Simulation summary

With r2SCAN, we obtain for a (10-10)-oriented film of ordered YPt2In0.5Al0.5 (about 8 Å thick, with Co for the outermost Pt) a total magnetic moment per atom of 0.40 Bohr magnetons per atom.